ZrOHCl (Pmm2), +1.6% biaxial strain in the (001) plane | GGA-PBE (remark: doubtful) | shortest O nearest-neighbour distance: 0.989 Å | distance from O to its farthest first-shell neighbor: 0.989 Å
Ba₂LaTaO₆ (barium lanthanum tantalum oxide) (C2/m) | GGA-PBEsol | shortest O nearest-neighbour distance: 2.004 Å | distance from O to its farthest first-shell neighbor: 2.005 Å
monoclinic LaTaO₄ (P2₁/c) | r2SCAN meta-GGA | shortest O nearest-neighbour distance: 1.922 Å | distance from O to its farthest first-shell neighbor: 2.045 Å
InScO₃ (indium scandium oxide) (C2/m) | GGA-PBEsol | shortest O nearest-neighbour distance: 1.988 Å | distance from O to its farthest first-shell neighbor: 2.431 Å
Pb₂TeSeO₆ (Pm) | GGA-PBEsol | shortest O nearest-neighbour distance: 1.704 Å
Sr2ZnWO6 (P21/c) | DFT-LDA | shortest O nearest-neighbour distance: 1.915 Å | distance from O to its farthest first-shell neighbor: 2.066 Å
CrPtO₂ (chromium platinum oxide) (C2/m) | GGA-PBEsol | shortest O nearest-neighbour distance: 1.953 Å | distance from O to its farthest first-shell neighbor: 2.002 Å
ScInSi₂O₇ (C2) | GGA-PBEsol | shortest O nearest-neighbour distance: 1.621 Å | distance from O to its farthest first-shell neighbor: 1.647 Å